| formula | system | theory | remark | result |
|---|---|---|---|---|
| the aqueous cleavage of the Si-Si bond of Si(SiH3)F2-SiH3 (a cluster model of silicon) by NH3 | 3 further explicit waters, etchant at 1 mol/L, associative path | r2SCAN-D4/SMD//B3LYP-D4 | this method missed its lab check | Gibbs free energy of the reactant complex relative to the separated reactants at 25 °C 24.6 kJ mol⁻¹; Gibbs energy of the first transition state relative to the separated reactants (Si-N forms and Si-O forms, 25 °C) 62.5 kJ/mol; Gibbs free energy of the first intermediate (adduct) relative to the separated reactants at 25 °C 34.4 kJ mol⁻¹; G(TS2) − G(separated reactants) for the Si–Si bond-breaking step at 25 °C 87.0 kJ mol⁻¹; relative Gibbs energy ΔG of INT2 (bond cleaved, incoming group bound to the central atom, 25 °C, separated reactants as zero) 77.4 kJ mol⁻¹; Gibbs free energy change from the separated reactants to the product complex at 25 °C -99.6 kJ mol⁻¹ |
| Si-O scission by HF with HOAc (aqueous, SiO2 modeled as the cluster Si(OSiH3)(OH)2-OSiH3) | 3 more waters included explicitly, 1 mol dm⁻³ etchant with its components already associated, proceeds associatively | ωB97M-V/SMD//B3LYP-D4 | this method missed its lab check | Gibbs free energy of the reactant complex relative to the separated reactants at 25 °C 20.2 kJ mol⁻¹; free energy of the Si–F bond-forming transition state TS1 relative to the isolated reactants at 25 °C 54.3 kJ mol⁻¹; Gibbs free energy of the first intermediate (adduct) relative to the separated reactants at 25 °C 37.1 kJ mol⁻¹; relative Gibbs energy of the adduct INT2 (25 °C, separated reactants as zero) 36.5 kJ mol⁻¹; Gibbs free energy change from the separated reactants to the product complex at 25 °C 13.2 kJ mol⁻¹ |
| Si–N bond-breaking reaction of water, assisted by H3PO4, with the Si(NH2)-NH corner unit of a silicon nitride model cage (Si4(NH)6, remaining corners bearing H) in aqueous medium | extra explicit waters: 3, etchant: 1 M, mechanism: associative | ωB97M-V/SMD//B3LYP-D4 | this method missed its lab check | Gibbs free energy of the reactant complex relative to the separated reactants at 25 °C -4.1 kJ mol⁻¹; free energy of the Si–O bond-forming transition state TS1 relative to the isolated reactants at 25 °C 10.9 kJ mol⁻¹; G(adduct intermediate) − G(separated reactants) at 25 °C -1.0 kJ mol⁻¹; Gibbs energy of the Si–N cleavage/H-transfer transition state TS2 at 25 °C relative to the reactants at infinite separation -0.9 kJ mol⁻¹; Gibbs free energy change from the separated reactants to the product complex at 25 °C -99.5 kJ mol⁻¹ |
| Si–Ge oxidation by HO2⁻(aq) in SiGe modeled as the Si(GeH3)2F-GeH3 cluster | explicit solvation by 3 extra waters, 1 molar etchant, oxidation in more than one elementary step | PBE0-D3(BJ)/SMD//B3LYP-D4 | this method missed its lab check | Gibbs free energy of the reactant complex relative to the separated reactants at 25 °C 22.8 kJ mol⁻¹; G(adduct intermediate) − G(separated reactants) at 25 °C -18.7 kJ mol⁻¹; Gibbs energy at 25 °C of the 2nd TS (forming bond Ge–O, breaking bonds Si–Ge and O–O, one hydrogen transfer) minus that of the separated reactants -6.0 kJ mol⁻¹; Gibbs free energy change from the separated reactants to the product complex at 25 °C -435.0 kJ mol⁻¹ |
| Ge–O bond breaking by HF(aq) in the oxide of SiGe modeled as a GeF3-OSiH3 cluster | extra explicit waters: 3, etchant: 1 M, mechanism: associative | ωB97M-V/SMD//B3LYP-D4 | this method missed its lab check | Gibbs free energy of the reactant complex relative to the separated reactants at 25 °C 35.2 kJ mol⁻¹; Gibbs free energy of the first intermediate (adduct) relative to the separated reactants at 25 °C -13.6 kJ mol⁻¹; free energy of the Ge–F bond-forming/H-transfer transition state TS2 at 25 °C relative to the reactants at infinite separation -1.2 kJ mol⁻¹; relative Gibbs energy of the adduct INT2 (25 °C, separated reactants as zero) -42.6 kJ mol⁻¹; Gibbs energy ΔG at 25 °C of the third intermediate (an adduct) referenced to infinitely separated reactants -51.4 kJ mol⁻¹; Gibbs free energy of the fourth intermediate (adduct) relative to the separated reactants at 25 °C -26.5 kJ mol⁻¹ |
| Si–O bond-breaking step in the wet etching of SiO2 (modeled by the Si(OSiH3)2(OH)-OSiH3 cluster) by aqueous HF with H3PO4 | 3 more waters included explicitly, 1 mol dm⁻³ etchant with its components already associated, proceeds associatively | PBE0-D3(BJ)/SMD//B3LYP-D4 | this method missed its lab check | Gibbs free energy of the reactant complex relative to the separated reactants at 25 °C 28.1 kJ mol⁻¹; free energy of the Si–F bond-forming transition state TS1 relative to the isolated reactants at 25 °C 66.0 kJ mol⁻¹; Gibbs free energy of the first intermediate (adduct) relative to the separated reactants at 25 °C 46.4 kJ mol⁻¹; relative Gibbs energy of the adduct INT2 (25 °C, separated reactants as zero) 38.8 kJ mol⁻¹; ΔG‡ for Si-O bond cleavage via TS3 measured from the separated reactants at 25 °C 43.8 kJ mol⁻¹; Gibbs free energy change from the separated reactants to the product complex at 25 °C 19.2 kJ mol⁻¹ |
| aqueous-phase oxidation of Si(OH)3-SiH2OH (a model cluster for silicon) by HO2⁻ at the Si-Si bond | explicit solvation by 3 extra waters, 1 molar etchant, oxidation in more than one elementary step | ωB97M-V/SMD//B3LYP-D4 | this method missed its lab check | Gibbs free energy of the reactant complex relative to the separated reactants at 25 °C -14.3 kJ mol⁻¹; relative Gibbs free energy of Int1 (bond unbroken, 25 °C, separated reactants = 0) -9.5 kJ mol⁻¹; Gibbs energy of the second transition state relative to the separated reactants (Si-O forms and Si-O breaks, 25 °C) 7.1 kJ/mol; relative Gibbs energy of the adduct INT2 (25 °C, separated reactants as zero) -6.1 kJ mol⁻¹; Gibbs energy of the third transition state relative to the separated reactants (Si-O forms, Si-Si breaks, O-O breaks and H transfer, 25 °C) 12.0 kJ/mol; Gibbs free energy change from the separated reactants to the product complex at 25 °C -601.3 kJ mol⁻¹ |
| aqueous Si–Si hydrolysis of the silicon model cluster SiF3–SiH3 | in neat water with 3 additional explicit waters, associative route | r2SCAN-D4/SMD//B3LYP-D4 | this method missed its lab check | Gibbs free energy of the reactant complex relative to the separated reactants at 25 °C 19.1 kJ mol⁻¹; relative Gibbs energy of TS1 (Si-O bond forming and H transfer, 25 °C, separated reactants taken as zero) 46.7 kJ mol⁻¹; G(adduct intermediate) − G(separated reactants) at 25 °C 10.8 kJ mol⁻¹; second transition-state free energy at 25 °C for silicon–silicon bond cleavage with 3 hydrogen transfers, referenced to infinitely separated reactants 87.8 kJ mol⁻¹; Gibbs free energy change from the separated reactants to the product complex at 25 °C -94.8 kJ mol⁻¹ |
| aqueous cleavage of the Si-O bond of Si(OH)2F-OSi(OH)3 (a cluster model of SiO2) by water (helped by NH4⁺) | extra explicit waters: 3, etchant: 1 M, mechanism: associative | r2SCAN-D4/SMD//B3LYP-D4 | this method missed its lab check | Gibbs free energy of the reactant complex relative to the separated reactants at 25 °C -0.5 kJ mol⁻¹; free energy of the Si–O bond-forming transition state TS1 relative to the isolated reactants at 25 °C 39.6 kJ mol⁻¹; Gibbs free energy of the first intermediate (adduct) relative to the separated reactants at 25 °C 30.0 kJ mol⁻¹; ΔG‡(TS2, H transfer) measured from the separated reactants at 25 °C 46.4 kJ mol⁻¹; relative Gibbs energy of the adduct INT2 (25 °C, separated reactants as zero) 40.6 kJ mol⁻¹; Gibbs free energy of TS3 (H transfer) relative to the separated reactants at 25 °C 48.5 kJ mol⁻¹ |
| aqueous cleavage of the Si-Sb bond of SiH2(OH)-SbH2 (a cluster model of antimony-doped silicon) by HF | extra explicit waters: 3, etchant: 1 M, mechanism: associative | r2SCAN-D4/SMD//B3LYP-D4 | this method missed its lab check | Gibbs free energy of the reactant complex relative to the separated reactants at 25 °C 18.5 kJ mol⁻¹; ΔG‡(TS1) relative to separated reactants (Si–F formation + 2 H transfers, 25 °C) 49.3 kJ mol⁻¹; Gibbs free energy of the first intermediate (adduct) relative to the separated reactants at 25 °C 42.9 kJ mol⁻¹; relative Gibbs energy ΔG of INT2 (bond cleaved, incoming group bound to the central atom, 25 °C, separated reactants as zero) 27.3 kJ mol⁻¹; Gibbs free energy change from the separated reactants to the product complex at 25 °C -66.4 kJ mol⁻¹ |
| aqueous cleavage of the Si-C bond of Si(OH)3-CH2OH (a cluster model of a low-k film, as made or after a plasma) by HF2⁻ | extra explicit waters: 3, etchant: 1 M, mechanism: associative | PBE0-D3(BJ)/SMD//B3LYP-D4 | this method missed its lab check | Gibbs free energy of the reactant complex relative to the separated reactants at 25 °C 12.3 kJ mol⁻¹; free energy of the Si–F bond-forming transition state TS1 relative to the isolated reactants at 25 °C 48.9 kJ mol⁻¹; G(adduct intermediate) − G(separated reactants) at 25 °C 25.9 kJ mol⁻¹; Gibbs free energy of TS2 (Si–C bond cleavage with H transfer) relative to the separated reactants at 25 °C 139.7 kJ mol⁻¹; Gibbs free energy change from the separated reactants to the product complex at 25 °C -112.1 kJ mol⁻¹ |
| aqueous-phase reaction of HF, aided by H3O⁺, with the silicon nitride model compound Si(NH2)2(OH)-NHSiH3 to break the Si–N bond | 3 more waters included explicitly, 1 mol dm⁻³ etchant with its components already associated, proceeds associatively | LC-ωPBE-D3(BJ)/SMD//B3LYP-D4 | this method missed its lab check | Gibbs free energy of the reactant complex relative to the separated reactants at 25 °C -25.7 kJ mol⁻¹; relative Gibbs energy of TS1 (Si-F bond forming and H transfer, 25 °C, separated reactants taken as zero) -11.7 kJ mol⁻¹; Gibbs free energy of the first intermediate (adduct) relative to the separated reactants at 25 °C -50.4 kJ mol⁻¹; relative Gibbs energy of the adduct INT2 (25 °C, separated reactants as zero) -109.4 kJ mol⁻¹; Gibbs energy ΔG of transition state 3 (silicon–oxygen bond formation) at 25 °C with respect to the reactants at infinite separation -79.2 kJ mol⁻¹; Gibbs energy ΔG at 25 °C of the third intermediate (an adduct) referenced to infinitely separated reactants -98.9 kJ mol⁻¹ |
| the aqueous cleavage of the Si-O bond of Si(C2H5)(OH)2-OSiH3 (a cluster model of a low-k film or a silane's monolayer) by F⁻ | 3 further explicit waters, etchant at 1 mol/L, associative path | PBE0-D3(BJ)/SMD//B3LYP-D4 | this method missed its lab check | Gibbs free energy of the reactant complex relative to the separated reactants at 25 °C 20.2 kJ mol⁻¹; free energy of the Si–F bond-forming transition state TS1 relative to the isolated reactants at 25 °C 65.1 kJ mol⁻¹; G(adduct intermediate) − G(separated reactants) at 25 °C 53.4 kJ mol⁻¹; G(TS2) − G(separated reactants) for the Si–O bond-breaking step at 25 °C 72.3 kJ mol⁻¹; Gibbs free energy change from the separated reactants to the product complex at 25 °C 29.7 kJ mol⁻¹ |
| HF/H3O⁺ pathway for Si–O cleavage of the SiO_xN_y model cluster Si(OSiH3)2(NH2)-OSiH3 in water | 3 more waters included explicitly, 1 mol dm⁻³ etchant with its components already associated, proceeds associatively | LC-ωPBE-D3(BJ)/SMD//B3LYP-D4 | this method missed its lab check | Gibbs free energy of the reactant complex relative to the separated reactants at 25 °C -6.7 kJ mol⁻¹; ΔG‡(TS1) relative to separated reactants (Si–F formation + 2 H transfers, 25 °C) 4.0 kJ mol⁻¹; Gibbs free energy of the first intermediate (adduct) relative to the separated reactants at 25 °C -40.1 kJ mol⁻¹; free energy of the second transition state (formation of the Si–O bond) relative to the isolated reactants at 25 °C 0.5 kJ mol⁻¹; relative Gibbs energy of the adduct INT2 (25 °C, separated reactants as zero) -13.7 kJ mol⁻¹; Gibbs energy ΔG at 25 °C of the third intermediate (an adduct) referenced to infinitely separated reactants -22.5 kJ mol⁻¹ |
| aqueous-phase F⁻ attack that cleaves the Si–N bond of the SiN_x model cluster Si(OH)3-NH2 | 1 further explicit water, etchant at 1 mol/L, associative path | ωB97M-V/C-PCM//B3LYP-D4 | this method missed its lab check; with so few waters the separated reactants lie too high, so the etchant seems too reactive | Gibbs free energy of the reactant complex relative to the separated reactants at 25 °C -12.3 kJ mol⁻¹; free energy of the Si–F bond-forming transition state TS1 relative to the isolated reactants at 25 °C 11.6 kJ mol⁻¹; Gibbs free energy of the first intermediate (adduct) relative to the separated reactants at 25 °C 0.5 kJ mol⁻¹; ΔG‡(TS2, H transfer) measured from the separated reactants at 25 °C 19.3 kJ mol⁻¹; relative Gibbs energy of the adduct INT2 (25 °C, separated reactants as zero) 17.3 kJ mol⁻¹; Gibbs energy ΔG at 25 °C of the third intermediate (an adduct) referenced to infinitely separated reactants 11.6 kJ mol⁻¹ |
| SiO2 etching by aqueous HF2⁻ plus NH4⁺ (cluster Si(OH)F2-OSi(OH)3, Si-O bond broken) | 3 more waters included explicitly, 1 mol dm⁻³ etchant with its components already associated, proceeds associatively | LC-ωPBE-D3(BJ)/SMD//B3LYP-D4 | this method missed its lab check | Gibbs free energy of the reactant complex relative to the separated reactants at 25 °C 3.5 kJ mol⁻¹; free energy of the Si–F bond-forming transition state TS1 relative to the isolated reactants at 25 °C 20.9 kJ mol⁻¹; Gibbs free energy of the first intermediate (adduct) relative to the separated reactants at 25 °C -5.5 kJ mol⁻¹; free energy of the Si–F bond-forming/H-transfer transition state TS2 at 25 °C relative to the reactants at infinite separation 33.9 kJ mol⁻¹; relative Gibbs energy of the adduct INT2 (25 °C, separated reactants as zero) 16.7 kJ mol⁻¹; Gibbs energy ΔG at 25 °C of the third intermediate (an adduct) referenced to infinitely separated reactants 4.8 kJ mol⁻¹ |
| Ge–Si bond cleavage in GeH2(SiH3)-SiH3 (a cluster model of SiGe) by OH⁻ in aqueous solution | 3 additional explicit water molecules, 1 M etchant, direct pathway without adduct formation | LC-ωPBE-D3(BJ)/SMD//B3LYP-D4 | this method missed its lab check | Gibbs free energy of the reactant complex relative to the separated reactants at 25 °C 35.0 kJ mol⁻¹; relative free energy of the post-cleavage intermediate carrying a new group on its center (25 °C, sum of isolated reactants set to zero) 124.3 kJ mol⁻¹; ΔG‡(TS2, H transfer) measured from the separated reactants at 25 °C 131.8 kJ mol⁻¹; Gibbs free energy change from the separated reactants to the product complex at 25 °C 34.7 kJ mol⁻¹ |
| the aqueous cleavage of the Si-O bond of Si(OSiH3)2(OH)-OSiH3 (a cluster model of SiO2) by acetic acid | 3 further explicit waters, etchant at 1 mol/L, associative path | ωB97M-V/SMD//B3LYP-D4 | this method missed its lab check | Gibbs free energy of the reactant complex relative to the separated reactants at 25 °C 14.9 kJ mol⁻¹; Gibbs free energy of the first intermediate (adduct) relative to the separated reactants at 25 °C 79.2 kJ mol⁻¹; relative Gibbs energy of the adduct INT2 (25 °C, separated reactants as zero) 74.3 kJ mol⁻¹; ΔG‡ for Si-O bond cleavage via TS3 measured from the separated reactants at 25 °C 77.5 kJ mol⁻¹; Gibbs free energy change from the separated reactants to the product complex at 25 °C 55.7 kJ mol⁻¹ |
| aqueous-phase scission of the germanium–oxygen bond in GeCl(OH)2-OGeH3 (a molecular model for GeO2) by HF | extra explicit waters: 3, etchant: 1 M, mechanism: associative | r2SCAN-D4/SMD//B3LYP-D4 | this method missed its lab check | Gibbs free energy of the reactant complex relative to the separated reactants at 25 °C 12.4 kJ mol⁻¹; ΔG‡(TS1) relative to separated reactants (Ge–F formation + 2 H transfers, 25 °C) 24.3 kJ mol⁻¹; Gibbs free energy of the first intermediate (adduct) relative to the separated reactants at 25 °C 3.2 kJ mol⁻¹; ΔG‡(TS2, H transfer) measured from the separated reactants at 25 °C 5.3 kJ mol⁻¹; relative Gibbs energy of the adduct INT2 (25 °C, separated reactants as zero) 8.4 kJ mol⁻¹; ΔG‡ for Ge-O bond cleavage via TS3 measured from the separated reactants at 25 °C 30.5 kJ mol⁻¹ |
| wet chemical oxidation of the Si-Si bond of Si(OH)3-SiH3 (Si cluster model) with aqueous Br2 | one-step oxidation pathway at c_etchant = 1 M, model with 3 additional explicit H₂O | PBE0-D3(BJ)/SMD//B3LYP-D4 | this method missed its lab check; a structure keeps a stray imaginary mode | Gibbs free energy of the reactant complex relative to the separated reactants at 25 °C 19.3 kJ mol⁻¹ |
| the aqueous oxidation of the Ga-As bond of Ga(OH)2(H2O)-AsH2 (a cluster model of GaAs) by H2O2 with H3O⁺ | 3 further explicit waters, etchant at 1 mol/L, its parts already together, multistep oxidation | LC-ωPBE-D3(BJ)/SMD//B3LYP-D4 | this method missed its lab check; includes the metal's uptake of water; the metal may hold too few waters | Gibbs free energy of the reactant complex relative to the separated reactants at 25 °C -32.8 kJ mol⁻¹; Gibbs energy of the first transition state relative to the separated reactants (As-O forms, O-O breaks and H transfer, 25 °C) 103.7 kJ/mol; Gibbs energy of the first intermediate relative to the separated reactants (with the bond whole and no new group other than water on the metal after the oxidant has split, 25 °C) -292.3 kJ/mol; Gibbs energy of the second intermediate relative to the separated reactants (with the bond whole and no new group other than water on the metal after the oxidant has split, 25 °C) -327.9 kJ/mol; ΔG‡ for Ga-As bond cleavage via TS3 measured from the separated reactants at 25 °C -292.6 kJ mol⁻¹; Gibbs free energy change from the separated reactants to the product complex at 25 °C -353.2 kJ mol⁻¹ |
| reaction of Si(OH)3-NHSiH3 (SiN cluster model) with liquid water to break the Si-N bond | in neat water with 3 additional explicit waters, associative route | ωB97M-V/SMD//B3LYP-D4 | this method missed its lab check | Gibbs free energy of the reactant complex relative to the separated reactants at 25 °C 12.6 kJ mol⁻¹; ΔG‡(TS1) relative to separated reactants (Si–O formation + 2 H transfers, 25 °C) 88.9 kJ mol⁻¹; G(adduct intermediate) − G(separated reactants) at 25 °C 25.1 kJ mol⁻¹; Gibbs free energy change from the separated reactants to the product complex at 25 °C -19.0 kJ mol⁻¹ |
| wet-etch step in which aqueous OH⁻ cleaves the SiC or SiCO model cluster Si(OH)3-CH2SiH3 at the Si-C bond | no further explicit waters, etchant at 1 mol/L, associative path | DLPNO-CCSD(T)/CBS//B3LYP-D4 plus ωB97M-V/SMD solvation | this method missed its lab check; with so few waters the separated reactants lie too high, so the etchant seems too reactive | Gibbs free energy of the reactant complex relative to the separated reactants at 25 °C -48.0 kJ mol⁻¹; free energy of the Si–O bond-forming transition state TS1 relative to the isolated reactants at 25 °C 13.3 kJ mol⁻¹; G(adduct intermediate) − G(separated reactants) at 25 °C -18.6 kJ mol⁻¹; Gibbs free energy of TS2 (Si–C bond cleavage with H transfer) relative to the separated reactants at 25 °C 37.2 kJ mol⁻¹; Gibbs free energy change from the separated reactants to the product complex at 25 °C -119.8 kJ mol⁻¹ |
| hydrolysis of the Si–H bond of the silicon cluster model Si(SiH3)3-H in water | in neat water with 3 additional explicit waters, associative route | r2SCAN-D4/SMD//B3LYP-D4 | this method missed its lab check | Gibbs free energy of the reactant complex relative to the separated reactants at 25 °C 22.1 kJ mol⁻¹; G(adduct intermediate) − G(separated reactants) at 25 °C 112.0 kJ mol⁻¹; TS2 free energy referenced to the infinitely separated reactants (Si–H bond rupture and 2-fold H transfer, 25 °C) 123.5 kJ mol⁻¹; Gibbs free energy change from the separated reactants to the product complex at 25 °C -23.1 kJ mol⁻¹ |